DFT results

| crystal | system | method | remark | shift of the valence band edge on doping (aligned at the host's cores) [eV] | spectral weight kept by the valence band edge [%] | share of the valence band edge on Mo [%] | spin splitting of the valence band edge (minority minus majority) [eV] | shift of the conduction band edge on doping (aligned at the host's cores) [eV] | spectral weight kept by the conduction band edge [%] |
|---|---|---|---|---|---|---|---|---|---|
| β-Ga2O3 (C2/m) with Mo on 2.5% of the Ga sites (9.5×10²⁰ cm⁻³) | periodic array of neutral dopants, site beside 6 O, at the undoped r2SCAN lattice, no spin-orbit coupling | r2SCAN | not checked against measurements | -0.019 | 99 | 0.1 | 0.013 | 0.082 | 96 |